First-principles data

## ZrAu6Al (space group C2/m)
r²SCAN results
volume per atom: 17.5 Å3/atom